DFT results

crystal & symmetry & system & method & result \\
\hline
IrCoZn6 & Pmm2 & Ga substituting for Zn (site 1 of 4), 1 in 24 & r2SCAN+rVV10+SOC & density of states within about 0.4 eV of the Fermi level 0.415 states/eV per atom \\
Cu₄AgGd & F-43m & Li-for-Cu substitution, sublattice concentration 1/16 & r²SCAN & density of states within about 0.4 eV of the Fermi level 0.441 states/eV per atom; spin polarisation near the Fermi level -8.71 %; net spin moment of the cell 29.47 μB; largest spin moment on one atom 6.855 μB \\